Calculated properties

HSE06 on r2SCAN+rVV10 geometries run on unsupported (100) nanosheet comprising 6 cationic layers of orthorhombic Pca21-HfO₂, polar axis [001], H₂O-covered surfaces (3 H₂O/25 Å² each) (remark: not checked against measurements; some molecules are loosely bound and turn easily; sensitive to the arrangement of H; the k-mesh can miss a band edge) finished: ionisation energy on the higher-vacuum-level side = 7.34 eV, IE (lower-E_vac face) = 7.31 eV, electron affinity χ on the side with the higher vacuum level = 1.08 eV, E_EA on the low-vacuum-level side of the slab = 1.05 eV, calculated E_gap (counting any surface states) = 6.26 eV